First-principles data

* Na2PbNiO4 in P2/m, temperature: 300: hybrid DFT (HSE06) (remark: without scattering by spins) maximum directional lattice thermal conductivity κ_lat at T = 300 K (BTE with HSE06 force constants) 6.95 W m⁻¹ K⁻¹, average isotopically pure lattice thermal conductivity at 300 K (BTE, HSE06) 5.33 W m⁻¹ K⁻¹, lattice thermal conductivity along the a axis at 300 K from the Boltzmann transport equation with HSE06 5.62 W m⁻¹ K⁻¹, lattice thermal conductivity κb at 300 K from HSE06 BTE calculations 6.95 W m⁻¹ K⁻¹, HSE06 lattice thermal conductivity κ_lat in the c direction at 300 K from the phonon Boltzmann equation 3.71 W m⁻¹ K⁻¹